| Compound | Symmetry | Theory | Electron effective mass [mₑ] |
|---|---|---|---|
| LuBr2Cl | C2/m | r²SCAN+rVV10 | 1.20 |
| ordered Sr2PBr0.5Cl0.5 | P2/m | r²SCAN+rVV10 | 0.47 |
| AcCmV2O8 | I-4m2 | r2SCAN | 1.20 |
| Fr2NaCrCl6 | Fm-3m | r²SCAN+U+rVV10 | 1.90 |
| K2In3 | I4/mmm | r2SCAN | 0.20 |
| C6H6CuIN2O | P2_1/c | r²SCAN+rVV10 | 6.10 |
| CsLiSnO3 | P2_1/m | r2SCAN | 0.43 |
| Sr3Mn2Cu2As4 | P-3m1 | r2SCAN | 1.10 |
| LaYO2(O2) | Cm | r2SCAN | 1.50 |
| Cs2LiPuI6 | C2/m | r²SCAN+rVV10 | 30.00 |
| Ra2SbI | R-3m | r²SCAN+rVV10 | 0.42 |
| BaAgTaS4 | P2_1/m | r²SCAN+rVV10 | 2.30 |
| SrLaCuTe2Se | Cmcm | r²SCAN+rVV10 | 0.61 |
| wurtz-stannite AgCd2GaS4 | - | r2SCAN | 0.18 |
| Bi2NiRuO8 | Cmmm | r²SCAN+U | 1.50 |
| Rb4BiPu3O12 | I4/mmm | r2SCAN | 1.00 |